DFT results

Q: What does GGA-PBEsol give for ordered Mg0.5Hg0.5S in I4_1/amd (in the MgCdS2 lattice)?
A: The D(E) averaged from about 0.2 eV below to about 0.2 eV above EF is 0.145 states/eV per atom.